Simulation summary

Formula & Method & Extra volume due to the impurity atom [Å³] & Residual energy after dopant removal [eV] & Unrecovered volume change after removing the dopant (magnitude) [Å³] \\
\hline
B for Si in plane 3 (site 1, with 4 Si as neighbours) at a contact of amorphous Ti0.50Si0.50 on Si, sample 26 & r2SCAN & -11.6 & 0.0014 & 0.36 \\